First-principles data

elemental ruthenium [P6$_{3}$/mmc, no. 194], ordered alloy with Si on 1 of 16 Ru sites, Ru$_{15}$Si (P-6m2), uncharged cell, stretched in the [0001] direction with all other strains free to relax; DFT-r2SCAN (remark: not checked against measurements; run without spin, though a magnetic state lies lower at the highest stress; earlier instabilities weren't tested; the pure host has one before its peak); ideal tensile strength σ$_{ideal}$ at the first Cauchy stress maximum 36.6 GPa; engineering strain at the peak of the tensile stress–strain curve 11.2 %; Δσ$_{ideal}$/σ$_{ideal}$(pure host) -19.6 %
SiC [F-43m], under a constant hydrostatic pressure of 8 GPa, in tension along [100], other stresses relaxed, stress and strain counted from the hydrostatic state; DFT-PBEsol (remark: not checked against measurements); ideal tensile strength σ$_{ideal}$ at the first Cauchy stress maximum 102.9 GPa; engineering strain at the peak of the tensile stress–strain curve 32.5 %